First-principles data

tetragonal NbAs2 (space group I4/mmm, tetragonal)
functional: GGA-PBE
remark: doubtful: it includes the strain energy of another functional's geometry
ΔEf: -0.38 eV/atom

CaCu5-type LaNi5
functional: GGA-PBEsol
ΔEf: -0.25 eV/atom
measured: formation enthalpy -158.9 kJ/mol (CaCu5 type)

tetradymite-type Sb2SeTe2, 2D sheet, 1L
functional: PET-OMAD-S+D3(BJ) (machine-learned potential)
ΔEf: -0.05 eV/atom

WTiTe2Se2, 2D sheet
functional: GGA-PBEsol
ΔEf: -0.51 eV/atom

Pb5Se3Te2 (space group C2/m)
functional: PW91
remark: doubtful: it includes the strain energy of another functional's geometry
ΔEf: -0.52 eV/atom

trigonal Hf4TeSe6S (space group P3m1, trigonal)
functional: GGA-PBE
remark: doubtful: it includes the strain energy of another functional's geometry
ΔEf: -1.29 eV/atom

BiI3, 2D sheet
functional: GGA-PBE
ΔEf: -0.64 eV/atom

hexagonal Ti6BGa2 (space group P-62m, hexagonal)
functional: DFT-LDA
remark: doubtful: it includes the strain energy of another functional's geometry
ΔEf: -0.48 eV/atom

orthorhombic ZrV2C3 (space group Immm, orthorhombic)
functional: GGA-PBEsol
ΔEf: -0.52 eV/atom

MnPtSe4, 2D sheet
functional: DFT-LDA
remark: doubtful: it includes the strain energy of another functional's geometry
ΔEf: -0.24 eV/atom

monoclinic W2S3Se (space group Pm, monoclinic), 2D sheet, 1L
functional: PET-OMat-S (machine-learned potential)
remark: doubtful: it includes the strain energy of another functional's geometry
ΔEf: -0.76 eV/atom

monoclinic MnZnCl4 (space group C2/m, monoclinic), 2D sheet, 1L
functional: r2SCAN+rVV10
remark: doubtful: it includes the strain energy of another functional's geometry
ΔEf: -1.49 eV/atom

tetragonal PtAl (space group P4/mmm, tetragonal)
functional: DFT-LDA
remark: doubtful: it includes the strain energy of another functional's geometry
ΔEf: -0.93 eV/atom
measured: PtAl (P213): formation enthalpy -47.95 kcal/mol (298 K)

monoclinic Fe2MoNi2 (space group C2/m, monoclinic)
functional: LAK
remark: doubtful: it includes the strain energy of another functional's geometry
ΔEf: 0.18 eV/atom

triclinic In2Ga4Al6As3P9 (space group P1, triclinic)
functional: r²SCAN
remark: doubtful: it includes the strain energy of another functional's geometry
ΔEf: -0.57 eV/atom

monoclinic SnPbSi2Ge4 (space group Cm, monoclinic)
functional: GGA-PBE
ΔEf: 0.13 eV/atom

monoclinic In2Ga4N3As3 (space group Cm, monoclinic)
functional: DFT-LDA
remark: doubtful: it includes the strain energy of another functional's geometry
ΔEf: -0.09 eV/atom

trigonal HfSTe (space group P3m1, trigonal)
functional: DFT-LDA
remark: doubtful: it includes the strain energy of another functional's geometry
ΔEf: -1.25 eV/atom

monoclinic Sn2Pb3Ge5 (space group C2, monoclinic)
functional: MACE-MPA-0 (machine-learned potential)
ΔEf: 0.16 eV/atom

monoclinic Bi4Sb4Te5Se7 (space group P2/m, monoclinic)
functional: MACE-MPA-0 (machine-learned potential)
remark: doubtful: it includes the strain energy of another functional's geometry
ΔEf: -0.27 eV/atom

rhombohedral B2NP (space group R3m, rhombohedral)
functional: PET-OMat-S (machine-learned potential)
ΔEf: -0.30 eV/atom

hexagonal TiMoS2Te2 (space group P-6m2, hexagonal)
functional: PBE+D3(BJ)
ΔEf: -0.77 eV/atom

trigonal HfPt3Se4Te4 (space group P3m1, trigonal)
functional: DFT-LDA
remark: doubtful: it includes the strain energy of another functional's geometry
ΔEf: -0.47 eV/atom

Ga4Al2P3Sb3 (space group Cm)
functional: MACE-MPA-0 (machine-learned potential)
ΔEf: -0.28 eV/atom

trigonal WVS2Se2 (space group P3m1, trigonal)
functional: DFT-LDA
remark: doubtful: it includes the strain energy of another functional's geometry
ΔEf: -0.86 eV/atom

GeSi2C2Sn (space group Cm)
functional: optB86b-vdW
remark: doubtful: it includes the strain energy of another functional's geometry
ΔEf: 0.32 eV/atom

monoclinic NaBiO2 (space group C2/c, monoclinic)
functional: DFT-LDA
remark: doubtful: it includes the strain energy of another functional's geometry
ΔEf: -1.57 eV/atom

orthorhombic Ca2PdCd (space group Amm2, orthorhombic)
functional: GGA-PBE
ΔEf: -0.49 eV/atom

monoclinic GaAlN2 (space group Cm, monoclinic)
functional: PET-OMAD-S (machine-learned potential)
ΔEf: -1.05 eV/atom

trigonal Ta2NbN3 (space group P3, trigonal)
functional: r²SCAN
remark: doubtful: it includes the strain energy of another functional's geometry
ΔEf: -1.33 eV/atom

trigonal MgHg2S3 (space group P3m1, trigonal)
functional: PET-OMat-S (machine-learned potential)
ΔEf: -0.55 eV/atom

rhombohedral SnBiSbTe4 (space group R3m, rhombohedral)
functional: rev-vdW-DF2
ΔEf: -0.21 eV/atom